{"compound": "ScN (scandium nitride)", "space_group": "Fm3̄m, cubic", "system": "under (001)[110] shear, all other stress components relaxed", "method": "r²SCAN", "Cauchy shear stress τ under 1.4% shear deformation [GPa]": 2.52, "Cauchy shear stress τ under 3.5% shear deformation [GPa]": 6.28, "Cauchy shear stress τ under 7% shear deformation [GPa]": 12.3, "Cauchy shear stress τ under 10.5% shear deformation [GPa]": 17.9, "Cauchy shear stress τ under 14% shear deformation [GPa]": 22.7, "Cauchy shear stress τ under 17.5% shear deformation [GPa]": 26.4}
{"compound": "Ru (ruthenium)", "space_group": "Fm3̄m, cubic", "system": "under (111)[1̄1̄2] shear, all other stress components relaxed", "method": "r²SCAN", "Cauchy shear stress τ under 1.4% shear deformation [GPa]": 2.16, "Cauchy shear stress τ under 3.5% shear deformation [GPa]": 5.40, "Cauchy shear stress τ under 7% shear deformation [GPa]": 11.3}
{"compound": "Ni₃Sn₄", "space_group": "C2/m, monoclinic", "system": "Ni3Sn4-type structure, axes b < c < a, β = 105°, in shear on (010) along [001], other stresses relaxed", "method": "RPBE", "Cauchy shear stress τ under 21% shear deformation [GPa]": 6.53, "Cauchy shear stress τ under 22.8% shear deformation [GPa]": 6.43, "Cauchy shear stress τ under 24.5% shear deformation [GPa]": 6.14}
{"compound": "InAs", "space_group": "F-43m", "system": "in shear on (110) along [001], other stresses relaxed", "method": "RPBE", "Cauchy shear stress τ under 21% shear deformation [GPa]": 6.14, "Cauchy shear stress τ under 24.5% shear deformation [GPa]": 6.88, "Cauchy shear stress τ under 28% shear deformation [GPa]": 7.35, "Cauchy shear stress τ under 29.8% shear deformation [GPa]": 7.14}
{"compound": "NaCl (sodium chloride)", "space_group": "Fm3̄m, cubic", "system": "under (111)[112̄] shear, all other stress components relaxed", "method": "GGA-PBEsol", "Cauchy shear stress τ under 1.4% shear deformation [GPa]": 0.24, "Cauchy shear stress τ under 3.5% shear deformation [GPa]": 0.61, "Cauchy shear stress τ under 7% shear deformation [GPa]": 1.22, "Cauchy shear stress τ under 10.5% shear deformation [GPa]": 1.82, "Cauchy shear stress τ under 14% shear deformation [GPa]": 2.39, "Cauchy shear stress τ under 17.5% shear deformation [GPa]": 2.91}
{"compound": "NbN", "space_group": "Fm-3m", "system": "in shear on (111) along [-1-12], other stresses relaxed", "method": "r²SCAN", "remark": "in r2SCAN the structure is unstable, or nearly so, even before it's strained", "Cauchy shear stress τ under 21% shear deformation [GPa]": 21.9, "Cauchy shear stress τ under 24.5% shear deformation [GPa]": 23.8, "Cauchy shear stress τ under 28% shear deformation [GPa]": 25.0, "Cauchy shear stress τ under 29.9% shear deformation [GPa]": 25.2, "Cauchy shear stress τ under 31.5% shear deformation [GPa]": 25.1, "Cauchy shear stress τ under 33.2% shear deformation [GPa]": 24.5}
{"compound": "TaAl₃ (tantalum trialuminide)", "space_group": "I4/mmm, tetragonal", "system": "D0₂₂ structure, (001)[010] shear at a constant hydrostatic pressure of 4 GPa, other stresses relaxed, stress and strain measured from the pressurized state", "method": "RPBE", "remark": "past the first instability in r2SCAN", "Cauchy shear stress τ under 24.5% shear deformation [GPa]": 17.6, "Cauchy shear stress τ under 28% shear deformation [GPa]": 18.1, "Cauchy shear stress τ under 31.5% shear deformation [GPa]": 17.6}
{"compound": "Ge (germanium)", "space_group": "Fd3̄m, cubic", "system": "ordered substitutional alloy with B occupying 1/16 of the Ge sites, F4̄3m Ge₁₅B cell, zero net charge, (111)[112̄] shear deformation with all other strains free to relax", "method": "r²SCAN", "Cauchy shear stress τ under 1.4% shear deformation [GPa]": 0.58, "Cauchy shear stress τ under 3.5% shear deformation [GPa]": 1.46, "Cauchy shear stress τ under 7% shear deformation [GPa]": 2.75, "Cauchy shear stress τ under 10.5% shear deformation [GPa]": 3.95, "Cauchy shear stress τ under 14% shear deformation [GPa]": 5.02, "Cauchy shear stress τ under 17.5% shear deformation [GPa]": 5.91}
{"compound": "CoSi2", "space_group": "Fm-3m", "system": "fluorite-type structure, in shear on (110) along [001], other stresses relaxed", "method": "r²SCAN", "remark": "the structure may change to another form before the highest stress; past the first instability in r2SCAN", "Cauchy shear stress τ under 28% shear deformation [GPa]": 20.1, "Cauchy shear stress τ under 31.5% shear deformation [GPa]": 22.8, "Cauchy shear stress τ under 35% shear deformation [GPa]": 24.4, "Cauchy shear stress τ under 38.5% shear deformation [GPa]": 23.9, "Cauchy shear stress τ under 42% shear deformation [GPa]": -3.85}